Task: estimate the PBEsol ΔSCF on r2SCAN+rVV10 geometries result for a surface Ti atom (bonded to 8 Si, and to Cl of the adsorbate; level with the adsorbate-free surface's top heavy atom; one of 2 alike) beside reacted TiCl4 (split into Cl3Ti (on Si and Ti) and Cl (on Ti)) on clean (001) face of TiSi2 in the C54 structure (surface coverage 0.64 nm⁻²) (remark: its lab check passed, but had no case like this; the thin slab distorts; the surface is metastable, as it has a lower form; its calibration, in a metal, may not carry over; other products may be lower).
Answer: Ti 2p3/2 binding energy (referenced to the Fermi level, calibrated to one measured line) 454.02 eV

Task: estimate the r2SCAN ΔSCF result for a Ga atom (neighbours O at 1.77, 1.80 and 1.81 Å; nearest metal Ga at 2.83 Å; 2.32 Å from the defect) at an O vacancy (charge +2; the missing O was bonded to 2 Ga and 1 Zn; nearest metals Ga at 2.3 Å, Zn at 2.7 Å, Ga at 3.2 Å, Ga at 3.4 Å and Zn at 3.5 Å) in amorphous In-Ga-Zn oxide (In:Ga:Zn = 1:3:2) (remark: not checked against measurements; a learned potential made the glass; without the cell's charged background, about 0.2 eV higher per unit of positive charge).
Answer: ΔEB(Ga 2p) with respect to the pristine-film Ga average 0.82 eV